Calculated properties

## monoclinic GaInO₄Zn (P2/m), Nᵢ defect, Ga and Zn ordered in rows, charge +2, spin 1/2, about Cs symmetry, nucleus: N with 2 O at 1.33 to 1.36 Å and 1 In at 2.20 Å, part of the defect and with the most spin
HSE06 results
¹⁴N A-tensor eigenvalue of smallest magnitude: 3.04 MHz
nitrogen-14 hyperfine interaction tensor eigenvalue with the middle absolute value: 4.58 MHz
largest-magnitude principal component of the nitrogen-14 hyperfine interaction: 130 MHz
core-polarization contribution to the ¹⁴N isotropic hyperfine coupling constant: -41.6 MHz

## amorphous 3:1:2 indium-gallium-zinc oxide, O atom (neighbours Ga at 1.88 Å (which has 4 O), Zn at 1.94 Å (4 O), Ga at 2.07 Å (5 O)), no defects, quench #4
HSE06 ΔSCF on r2SCAN geometries results
remark: not checked against measurements; a learned potential made the glass
core-electron binding energy shift ΔCEBE of O 1s from the O mean in the defect-free film: -0.03 eV

## N at the Σ7 (0001) twist grain boundary in hcp Ru, most stable interstitial site, one solute atom per 1.33 nm²
r²SCAN results
remark: this method missed its lab check
solute segregation energy, referenced to an interstitial site in bulk Ru (negative values favour segregation): -1.51 eV

## model native oxide of Cu: Cu₂O(100), bridging OH coverage 5.6 per nm², dicarbonyl(cyclopentadienyl)(ethyl)ruthenium adsorbed, A = 1.43 nm² per cell
HSE06-D3(BJ)//r2SCAN+rVV10 results
remark: not checked against measurements
E_ads of the molecule (negative = bound): -0.93 eV

## B(OiPr)3 adsorbed on hydroxylated α-Al2O3(0001), with 15.3 bridging OH per nm², coverage 0.73 per nm², intact
r2SCAN+rVV10 results
Q_Bader(adsorbate), net: 0.00 e
change in vacuum level on adsorption: -0.12 eV

## hydrogenated amorphous silicon, with 10% H (modelled as H12Si108), reaction Si-Si + HF → Si-F + H-Si of one molecule with one Si-Si bond, at one 2.43 Å bond picked for a low product, with the attacked Si bonded to 4 Si, and the leaving Si to 4 Si at angles of 62°, 91° and 119° to the bond
r2SCAN on r2SCAN+rVV10 geometries results
remark: not checked against measurements; a learned potential made the glass; some cells of the glass have a lower form
ΔE(free molecule + empty glass → pre-reaction complex): 0.08 eV

## otherwise clean Si(001)-2×1, strained by −3.0% in its plane, reaction SiH3* → SiH2* + H* (decomposition of an adsorbed fragment; the group's H moves to a surface Si atom that is three or more bonds from its site, and its Si atom bonds to a surface Si atom that is two bonds from its site) at the two atoms of one dimer (Si-SiH3 and Si-H), 2.22 nm² cell
r2SCAN+rVV10 results
remark: a state with two lone dangling bonds may have a lower, spin-polarized form
zero-point vibrational energy (ZPVE) correction to the reaction energy: 0.02 eV

## gas-phase dissociative electron attachment e⁻ + HfCl2(NEt2) → HfCl(NEt2)⁻ + Cl
B2GP-PLYP-D3(BJ)//ωB97X-D3(BJ) results
remark: not checked against measurements
thermochemical threshold at 0 K: 4.68 eV

## BuOH adsorbed on β-Si3N4(0001) with 6.0 NH2 and 6.0 NH per nm², 0.67 intact molecules per nm²
r2SCAN+rVV10 results
min. d(H···N), H-bond with the adsorbed molecule's O-H as the donor: 1.83 angstrom
maximum adsorption-induced O–H bond length change: 0.028 angstrom
largest Δd(C-C) on adsorption: 0.011 angstrom

## monoclinic AlAu (P2₁/m), Al-rich by 0.2 at.%, β = 92°
r2SCAN + transition-state theory with r2SCAN vibrations results
remark: this method missed its lab check on diffusion in compounds; a lower path may exist
Arrhenius activation energy at 300 °C of the net-transport (not tracer) diffusivity of Au (across (100)): 1.63 eV
log10 of the net-transport (not tracer) diffusivity of Au in cm²/s at 100 °C (across (100)): -24.4
log10 of the net-transport (not tracer) diffusivity of Au in cm²/s at 300 °C (across (100)): -16.9
log10 of the net-transport (not tracer) diffusivity of Au in cm²/s at 400 °C (across (100)): -14.7
Au diffusivity prefactor across (100) (net transport, not tracer): 0.003 cm²/s
activation volume of the net-transport (not tracer) diffusivity of Au (across (100)): 0.84 atomic volumes

## clean Si(001)-2×1, with its top two layers of Ge, neutral As atom on Si's site, 2.36 nm² cell
r2SCAN+rVV10 results
remark: this method missed its lab check; the reference has a trapped carrier, so it depends on that one's depth
segregation energy from the ninth to the third atomic layer (between the dimer rows), negative if favourable: -0.20 eV
layer-9-to-layer-3 segregation energy, beneath-dimer-row position, negative values favour segregation: -0.49 eV
E_seg(9→4), inter-row site, negative = favourable: -0.19 eV
E(layer 4, under a dimer row) − E(layer 9): -0.32 eV
layer-9-to-layer-6 segregation energy, negative values favour segregation: -0.15 eV

## bare Cu(111), bis(ethylcyclopentadienyl)ruthenium adsorbed on a full inhibitor layer of ethanethiol (bound by EtSH → C2H5S* + ½ H2; 6.1 per nm²), less one molecule per cell,, 1.48 nm² cell, gas at 10 Pa
transition-state theory on optB88-vdW//r2SCAN+rVV10 results
remark: not checked against measurements; with estimated vibrations
log10 θeq of the intact molecule at 250 °C, neglecting reactions: -5.5

## aqueous [Ca(HO₂)(H₂O)₆]⁺ ion, distorted dodecahedral, singlet, ligand bound by 1 O and 1 OH, protonated at coordinated O; ligand, in any protonation state: peroxide
B3LYP-D4/C-PCM with no outer waters results
O–H bond length for the most positively charged H: 0.969 angstrom
E_ZPE: 411.7 kJ mol⁻¹
number of atoms coordinated to Ca: 8

## Rh atom inserted into amorphous Al₂O₃, charge state -1, EF at midgap, averaged over the lowest-energy site of each cell
r²SCAN results
remark: not checked against measurements; a learned potential made the glass
solution energy referenced to bulk Rh: 3.88 eV
dissolution energy with respect to a free Rh atom: -1.52 eV

## bare W(110), reaction MoCp2H2 → MoH(C5H5)2* + H* (MoCp2H2 = bis(cyclopentadienyl)dihydridomolybdenum) at a full inhibitor layer of (dimethylamino)trimethylsilane (bound by SiMe3(NMe2) → SiC5H14N* + ½ H2; 2.0 per nm²), less one molecule per cell,, 1.48 nm² cell
rev-vdW-DF2//r2SCAN+rVV10 results
remark: not checked against measurements
adsorbed-product state energy with respect to the isolated reactants: -3.61 eV

## cleavage of the Ge-H bond in Ge(GeH₃)₂(OH)-H (Ge cluster model) by aqueous HF₂⁻, 1 M etchant, 3 more waters treated explicitly, associative channel
ωB97M-V/SMD//B3LYP-D4 results
remark: this method missed its lab check
Gibbs free energy of the reactant complex relative to the separated reactants at 25 °C: 23.6 kJ mol⁻¹
Gibbs energy of the addition intermediate at 25 °C measured from the isolated reactants: 36.3 kJ mol⁻¹
free energy of the Ge–H cleavage/H-transfer transition state TS2 at 25 °C relative to the reactants at infinite separation: 116.2 kJ mol⁻¹
Gibbs free energy of the product complex relative to the separated reactants at 25 °C: -0.3 kJ mol⁻¹

## TiN(100) (clean surface), reaction Ru(EtCp)(dmpd) → Ru(dmpd)* + EtCp* (Ru(EtCp)(dmpd) = (2,4-dimethylpentadienyl)(ethylcyclopentadienyl)ruthenium) at a full inhibitor layer of butanethiol (bound by BuSH → C4H9S* + ½ H2; 5.6 per nm²), 1.78 nm² surface unit cell, gas-phase pressure of 10 Pa
transition-state theory on r2SCAN+rVV10 results
remark: not checked against measurements; a structure isn't fully relaxed; a surface atom is drawn up, over an unknown barrier; from a constrained structure, not a true saddle; its electronic state is in doubt; the inhibitors move aside, over an unknown barrier; the reference layer relaxed to a lower form; with estimated vibrations
Arrhenius activation energy at 250 °C, relative to the adsorbed state: 7.73 eV
log10 of the prefactor of the reaction from the adsorbed state in s⁻¹ at 250 °C: 13.9
lg(k/s⁻¹) for the reaction starting from the adsorbed state, 250 °C: -60.6
lg of the reactive collision probability at the surface at 250 °C: -76.1

## the gas-phase ligand exchange GeCl4 + BH3 → GeHCl3 + BH2Cl
ωB97X-D3(BJ) results
length of the reacting Ge–Cl bond in the first reactant: 2.11 angstrom
BO_Mayer(Ge–Cl) of the reacting bond in reactant 1: 1.12
first reactant's Hirshfeld charge on germanium: 0.42 e
length of the reacting B–H bond in the second reactant: 1.20 angstrom
Mayer bond order of the reacting B-H bond in the second reactant: 0.98
B Hirshfeld charge (reactant 2): 0.18 e

## gaseous NH2I, name: iodoamine
CCSD(T)//ωB97X-D3(BJ) results
vertical ionization potential: 9.29 eV

## a free-standing (100) film of 4 cation layers cut from polar orthorhombic (Pca21) HfO2, polar axis c, with 2 × (O replaced by 2 F) on each face per 25 Å² cell
r2SCAN+rVV10 results
remark: not checked against measurements
average bond distance of surface fluorine coordinated by 1 cation: 1.90 angstrom
mean net atomic charge from Bader analysis for surface fluorine bound to 1 cation: -0.66 e
average bond length of 2-fold coordinated surface F: 2.09 angstrom
average net atomic charge (Bader) of surface fluorine with 2 cation neighbors: -0.73 e
average bond length of 3-fold coordinated surface O: 2.11 angstrom
average net atomic charge (Bader) of surface oxygen with 3 cation neighbors: -1.32 e

## BHN(CH₃)₂/Mo(321)
rev-vdW-DF2 results
remark: this method missed its lab check
formation energy referenced to gas-phase BH₃, NH₃, CH₄ and H₂: -1.82 eV

## antipolar o-ZrO₂ (Pbca) with 6.25% Gd cation substitution compensated by 1.56% vacancies on the O sublattice, coherent with the (111) plane of the polar phase at -2% biaxial strain, in its own most stable orientation, one SQS supercell (Zr₃₀Gd₂O₆₃)
HSE06 on r2SCAN+rVV10 geometries results
remark: not checked against measurements; 4f levels left out
calculated VBM–CBM gap (counting any defect levels): 4.8 eV

## electron-impact dissociative attachment of InHCl gas forming InCl and H⁻
PBE0-D3(BJ)//ωB97X-D3(BJ) results
remark: not checked against measurements
thermochemical threshold at 0 K: 0.20 eV

## a-SiO₂ with a surface OH coverage of 4.1 per nm², reaction OH* + Si(OH)(OtBu)3 → C12H27O4Si* + H2O (Si(OH)(OtBu)3 = tris(tert-butoxy)(hydroxy)silane), 1.45 nm² surface unit cell, gas-phase pressure of 10 Pa
transition-state theory on r2SCAN+rVV10 results
remark: this method missed its lab check on sticking probabilities; one patch of a glass that a learned potential made; the slab has a lower form; with estimated vibrations
base-10 logarithm of the per-site net rate in s⁻¹ at 150 °C, assuming no competing reactions: -4.3
base-10 logarithm of the per-site net rate in s⁻¹ at 250 °C, assuming no competing reactions: -2.7
base-10 logarithm of the per-site net rate in s⁻¹ at 350 °C, assuming no competing reactions: -2.8
base-10 logarithm of the per-site net rate in s⁻¹ at 450 °C, assuming no competing reactions: -2.8